InF, sheet by HSE06@PBE => ionisation energy 5.27 eV
ordered AlTe$_{0.5}$Se$_{0.25}$S$_{0.25}$, 2D sheet by r2SCAN (remark: doubtful) => ionisation energy 5.22 eV
MgAl$_2$Se$_4$, 2D sheet by r2SCAN => ionisation energy 5.18 eV
SnBi$_2$Te$_4$, 2D sheet by r2SCAN => ionisation energy 5.26 eV
GeSSe, 2D sheet, uniaxial ΔL/L$_0$ = +1.2% along the in-plane direction orthogonal to a shortest lattice vector by PBE (remark: doubtful) => ionisation energy 5.67 eV
ordered W$_{0.5}$Mo$_{0.5}$S$_2$, 2D sheet, uniaxial ΔL/L$_0$ = +2% along the in-plane direction orthogonal to a shortest lattice vector by PBEsol => ionisation energy 5.86 eV
SnS, 2D sheet by LDA => ionisation energy 4.59 eV
GaTe, 2D sheet by PBEsol => ionisation energy 5.34 eV
Cd$_2$ZnCl$_6$, 2D sheet, +2.4% equibiaxial in-plane strain by PBE+D3 => ionisation energy 8.02 eV
WSTe, sheet by PBEsol (remark: doubtful) => ionisation energy 5.29 eV
Sb$_2$Se$_3$, 2D sheet by PBE => ionisation energy 5.49 eV
CrPCl, sheet by PBE (remark: doubtful) => ionisation energy 6.35 eV